First-principles data

[LAK on r2SCAN geometries] amorphous multicomponent oxide with In, Ga and Zn cations in a mole ratio of 2:3:1, O atom (bonded to 2 Ga and 1 Zn at 1.84 to 2.01 Å), sample 3, generated by quenching, no defect introduced (remark: such values missed their lab check; a learned potential made the glass): quadrupole coupling C_Q of ¹⁷O = 4.39 MHz
[RPBE on rescaled rev-vdW-DF2 geometries] subsurface interstitial H under the Si-terminated ZrSi2(021) surface, axes c < a < b, 1.6 H atoms/nm², most stable site 2.58 to 5.16 Å deep (remark: the same calculation in rev-vdW-DF2 missed its lab check on pure metals): absorption energy (H taken from gaseous ½ H2, negative if exothermic) = 0.80 eV, energy relative to H on the surface = 1.16 eV
[r²SCAN] TiN (Fm-3m), point defect Rh_{Ti}, Δμ_i ≤ 0 and vacancy E_f ≥ 0 as the only bounds on the rich limits, no limits from other compounds (remark: not checked against measurements): solution energy (Ti-rich, Rh from bulk Rh) = 4.84 eV, solution energy (N-rich, Rh from bulk Rh) = 2.62 eV
[r2SCAN + harmonic transition-state theory] threefold-coordinated Si atom with one dangling bond and three Si neighbours, near the interface between HfSiO4 and Si(001), 0.5 Å into the Si from interface 2, the lower (001) face of Si against HfSiO4, total charge +1, reaction: Si-H → bare Si + H in a nearby bond (remark: one path at one site in one model; only H's modes are counted; no tunnelling; the same calculation in HSE06 missed its lab check): kinetic isotope effect on the reverse rate, hydrogen over deuterium (at 125 °C) = 1.9, kinetic isotope effect on the reverse rate, hydrogen over deuterium (at 400 °C) = 1.6
[r2SCAN+rVV10] monoclinic Hf0.25Zr0.75O2, space group P21/c, doped with lanthanum (6.25% of cation sites) and containing 1.56% compensating oxygen vacancies, fully relaxed Zr23Hf7La2O63 supercell, one special quasi-random structure (remark: not checked against measurements): mean optical permittivity = 4.81
[ωB97X-D3(BJ)] transition state of the gas-phase protolysis NiCl2 + HN(CH3)2 → Ni(N(CH3)2)Cl + HCl, triplet channel: H-Cl distance (forming bond) = 1.36 Å, H-Cl Mayer bond order (forming bond) = 0.79
[HISS] α-quartz GeO2 (P3121), point defect V_{Ge}, total magnetic moment 0 μB for q = 0 and 1 μB for q = -1, metastable configuration at q = -1 (remark: one charge is never the lowest (negative U); this method missed its lab check): transition level above valence band (0/-1) = 6.05 eV, transition level below conduction band (0/-1) = 0.86 eV
[RPBE] H migration along a Σ3 [1-10](111) symmetric tilt boundary of bcc-W (remark: the same calculation in r2SCAN missed its lab check): segregation energy from its most stable site in bulk W (negative if bound) = -1.11 eV
[RPBE] Zr diffusion along the coincidence interface of Cu(111) with C-terminated 3C-SiC(-1-1-1), matched at 13:9 surface cells, rotated by 13.9°, SiC strained by -1.4% and -1.4% (remark: the same calculation in r2SCAN missed its lab check; an idealized interface): migration barrier of the pair of substitutional Zr and a vacancy on Cu sites (along [-101]) = 1.43 eV, migration barrier of the pair of substitutional Zr and a vacancy on Cu sites (along [1-21]) = 1.43 eV
[r2SCAN+rVV10] layered hexagonal (held flat) AlN with Zn on 16.7% of the cation sites and Si on 16.7% of the cation sites, clamped to the wurtzite phase's (0001) plane at 0% biaxial strain, one quasi-random Al32Zn8Si8N48 cell (remark: not checked against measurements): energy relative to the wurtzite film = 509.5 meV per formula unit
[RPBE + harmonic transition-state theory on rescaled r2SCAN geometries and vibrations] Os (P63/mmc), diffusion of interstitial C, fastest direction: [001], at 1 bar CH4 and 1 bar H2, dilute limit, compound formation neglected (remark: the same calculation in r2SCAN missed its lab check on diffusivities): log10 of the permeability in atoms/(m s) (100 °C) = -44.8, log10 of the permeability in atoms/(m s) (400 °C) = -12.6, log10 of the permeability in atoms/(m s) (800 °C) = 2.6
[PBE0-D3(BJ)/SMD//B3LYP-D4] Si(NH2)F2-NHSiH3 + 2 HF reaction in water (Si–N cleavage, silicon nitride cluster model), reactants plus 3 explicit H2O, preformed etchant complex conc. 1 M, associative mechanism (remark: this method missed its lab check): Gibbs energy of the product complex relative to the separated reactants (25 °C) = -107.8 kJ/mol
[HSE06//r2SCAN+rVV10] single Ir adatom on a WSe2 monolayer (remark: the same calculation in r2SCAN+rVV10 missed its lab check on barriers): hopping diffusion barrier in the easiest direction = 0.940 eV
[r2SCAN+rVV10] AlN(10-10) surface with each top-layer Al capped by one NH2 and each top-layer N by one H, band of the wag of NH2 bonded to Al (mixed with the rock of NH2 bonded to Al; the higher in wavenumber of 2 such; one mode per cell) at the reacting site before the step N-H* + N-Hf(NH2)3* → (N)2Hf(NH2)2* + NH3 (earlier: HfCl4 binds at N-H and loses Cl as HCl, then NH3 replaces the grafted group's Cl with NH2, releasing HCl (three times)), in-plane cell area of 0.9 nm²: harmonic wavenumber = 674 cm-1
[r2SCAN+rVV10] silicon (001) (clean, 2x1 reconstruction), band of the Ge-Si stretch of SiH3 bonded to Ge (one mode per cell) at the reacting site after the step SiH4(g) → SiH3* + H* (at neighbouring atoms of two dimers in one row (bare Si and bare Ge)), in-plane cell area of 2.4 nm² (remark: not checked against measurements; the product may have lower forms): infrared intensity (per cell, field normal to the surface) = 0.0 km/mol
[RPBE ΔSCF on r2SCAN+rVV10 geometries] Ru(0001), with a full layer of H in fcc hollows, C atom (in C12H33HfN4, which has no bond to the surface; bonded to 3 H and N; C-N 1.46 Å) of reacted Hf(NEtMe)4 (turned into C12H33HfN4 (with H from the slab, with no bond to the surface)), coverage 0.63 per nm² (remark: not checked against measurements; other products may be lower; the hole is probably overscreened in this small cell): core-level C 1s binding-energy shift (relative to C bonded to 3 H and N in gaseous Hf(NEtMe)4, a mean over 4 such atoms, after adding the adsorbate-free surface's work function) = 0.04 eV
[LAK on r2SCAN geometries] amorphous gallium zinc oxide with an atomic Ga:Zn ratio of 2:1, O atom (bonded to 2 Ga and 1 Zn at 1.82 to 1.94 Å) (the lower in coupling of 2 such), sample 3, generated by quenching, no defect introduced (remark: such values missed their lab check; a learned potential made the glass): quadrupole coupling C_Q of ¹⁷O = 3.58 MHz
[ωB97X-D3(BJ)] reaction CoCl2(g) + Si2H6(g) → Co(SiH3)Cl(g) + SiH3Cl(g): Co-Si distance (new bond in the first product) = 2.40 Å, Co-Si Mayer bond order (new bond in the first product) = 0.96, Hirshfeld charge on the Co in the first product = 0.44 e, Si-Cl distance (new bond in the second product) = 2.05 Å, Si-Cl Mayer bond order (new bond in the second product) = 1.13, Hirshfeld charge on the Si in the second product = 0.34 e
[r2SCAN on HSE06 geometries] m-ZrO2, Cl_{O}–Ga_{Zr} complex, charge -1, spin 1/2, on the O site with 3 Zr at a mean 2.09 Å, about C1 symmetry, nucleus: Zr with 7 O at 2.05 to 2.30 Å, 5.64 Å from the atom with the most spin (remark: hardly checked against measurements for such a metal; this charge is never the stable one; the orbital term is left out, and may be large; the isotropic part lacks core polarization; in a test radical the isotropic part was over 25% off the all-electron value): axial ⁹¹Zr hyperfine coupling b (A∥ = a + 2b) = 0.44 MHz
[binary-encounter-Bethe (BEB) theory on G0W0 levels//ωB97X-D3(BJ)] gaseous RhCp(CO)2, name: dicarbonyl(cyclopentadienyl)rhodium (remark: not checked against measurements): peak total electron-impact ionization cross section = 24.1 Å², electron energy at the peak of the ionization cross section = 79 eV
[rev-vdW-DF2] elementary step CH3O* + NH3* → CH3OH* + NH2* on Hf/N-terminated HfN(100) (remark: not checked against measurements): reaction energy (each species adsorbed separately) = 0.95 eV
[r2SCAN+rVV10] unsupported 8-cation-layer (101) slab cleaved from ferroelectric o-Hf0.5Zr0.5O2 (Pca21), polar axis along c, alternating Hf and Zr planes, 3 NH3 adsorbed per 37 Å² surface cell on each side (remark: not checked against measurements; includes the effect of the field from its faces' net charge; it may have no barrier to the lower form; only metastable): excess energy per surface area (mean of both faces, relative to the crystal and free NH3 at 0 K) = 0.653 J/m², energy relative to the bulk monoclinic (P21/c) phase and free NH3 at 0 K = 226.2 meV per cation, energy above the lowest structure found for this film = 44 meV per cation
[r2SCAN+rVV10] one O2 molecule on free-standing monolayer h-BN with a triangular 16-atom hole (ten B and six N) whose 12 rim atoms are replaced by O, held in the shallow physisorption minimum on the upper side, the relaxed defect lacking up-down symmetry: height of its centre of mass above the sheet's mid-plane = 0.27 Å, lateral distance of its centre of mass from the defect's centre = 0.11 Å, acute angle between the molecule's axis and the sheet's normal = 90 degrees, Bader charge of the molecule = -0.01 e, shortest distance from the molecule's O to the sheet's O = 3.24 Å, shortest distance from the molecule's O to the sheet's B = 3.82 Å
[r²SCAN] La at the Cu(111)/β-Si3N4(0001) coincidence interface, interfacial solute density of one atom per 0.50 nm², 9:1 surface cells in coincidence at 0°, Si3N4 side strained by -0.3% and -0.3% (remark: not checked against measurements; an idealized interface, with no sites tried inside the Si3N4; the conductor would break within itself first; the fracture surfaces are metastable; includes a transfer of charge that parted faces wouldn't have): free-surface segregation energy from a substitutional site in bulk Cu (negative if bound) (solute on the Si3N4 fracture surface) = -5.73 eV
[RPBE on r2SCAN geometries] IrSi (Pnma), Ni diffusing by the vacancy mechanism, Ir-substitutional, in a pair with V_Ir, axes chosen so that c > a > b, rich limits at Δμ_i = 0 or zero vacancy formation energy, whichever is reached first, without other compounds (remark: the same calculation in r2SCAN missed its lab check; an upper bound; diffusion in real samples may be far faster): activation energy of diffusion with equilibrium vacancies (Ir-rich) = 4.36 eV, activation energy of diffusion with equilibrium vacancies (Si-rich) = 3.04 eV
[LAK on r2SCAN geometries] amorphous Ga-Zn oxide (Ga:Zn = 5:1), O atom (bonded to 2 Ga and 1 Zn; 3.83 Å from the defect) at an O vacancy (charge 0; the missing O was bonded to 2 Ga and 1 Zn; nearest metals Zn at 1.6 Å, Ga at 1.7 Å, Ga at 1.7 Å, Ga at 3.2 Å and Ga at 3.7 Å) (remark: such values missed their lab check; a learned potential made the glass): quadrupole coupling C_Q of ¹⁷O = 5.09 MHz
[HSE] polar o-HfO2 co-doped on the cation sublattice with Sr (6.25%) and Mo (6.25%), zero stress, single Hf28Sr2Mo2O64 SQS, single domain, axis 1 ∥ long axis, axis 3 ∥ P (fluorite reference) (remark: not checked against measurements): piezoelectric constant e33 = -2.26 C/m², piezoelectric constant e31 = -3.78 C/m², piezoelectric constant e32 = -2.31 C/m², piezoelectric constant e15 = -0.58 C/m², piezoelectric constant e24 = 0.46 C/m²
[LAK with a full core hole on r2SCAN geometries] amorphous In-Ga-Zn oxide (In:Ga:Zn = 1:2:1), O atom (neighbours Ga at 1.82 Å (which has 4 O), Ga at 1.87 Å (4 O), In at 2.27 Å (6 O); 2.66 Å from the defect) at an O vacancy (charge +2; the missing O was bonded to 2 Ga and 1 Zn; nearest metals Ga at 2.5 Å, Zn at 2.7 Å, Ga at 2.7 Å, Ga at 2.9 Å and Ga at 3.1 Å), 1 eV broadening, energy scale calibrated to ZnO's measured peak (remark: such values missed their lab check; a learned potential made the glass): onset of the O K-edge absorption (where the cross-section reaches 0.25 Mb) = 532.24 eV, centroid of the O K-edge absorption (over 528 to 548 eV) = 538.09 eV, peak energy of the O K-edge absorption (1st of 2 peaks) = 534.0 eV, peak energy of the O K-edge absorption (2nd of 2 peaks) = 537.1 eV
[HSE06 on r2SCAN+rVV10 geometries] Fe_Ti–V_O pair at a (100)-oriented 180° domain wall of tetragonal BaTiO3, lattice parameters a and b constrained to those of SrTiO3, defect pair with q = +1 at (0.5, 0.5, 0.5) and (0, 0.5, 0.5) in nonpolar parent coordinates, areal pair density 1/(65 Å²), migrating wall held planar (remark: not checked against measurements; uncorrected for its images' field, which can attract the wall; may not be converged with the cell's length): barrier for the wall to step through the defect (easier direction) = 0.249 eV, barrier for the wall to step through the defect (harder direction) = 0.286 eV, highest overall climb for the wall to pass the defect (easier direction) = 0.480 eV, highest overall climb for the wall to pass the defect (harder direction) = 0.493 eV
[PBEsol ΔSCF on r2SCAN+rVV10 geometries] hydroxylated m-HfO2(001) at a bridging OH coverage of 7.6 nm⁻², surface Hf atom (bonded to 6 O; 1.5 Å below the adsorbate-free surface's top heavy atom) beside the adsorbed product of the step O-H* + (O)2Hf(NEtMe)2* → (O)3Hf(NEtMe)* + HNEtMe (earlier: Hf(NEtMe)4 binds at O-H and loses NEtMe as HNEtMe, then the grafted group loses NEtMe as HNEtMe to another O-H), 0.95 nm⁻² coverage (remark: its lab check passed, but had no case like this; its calibration, in a metal, may not carry over; the product may have lower forms; less sure for a transition metal in a compound): core-level Hf 4f7/2 binding energy (from the vacuum level of the adsorbate-free surface, calibrated to one measured line) = 20.58 eV
[LC-ωPBE-D3(BJ)/SMD//B3LYP-D4] reaction H2O2 + In(NH2)2(NH3)(NHIn(NH2)2(NH3)) → In(NH2)2(NH3)(OOH) + In(NH2)3(NH3) in aqueous solution, 1 M undissociated species in pure water, implicit solvent only (remark: checked against only a few measurements): Gibbs energy of reaction at 25 °C = -18.8 kJ/mol
[r2SCAN+rVV10 with HSE06 band edges] wurtzite CdSe (P63mc), interstitial Fe (remark: a lower state may be missing; a further charge may be stable): highest stable charge = 2 e, lowest stable charge = 0.00 e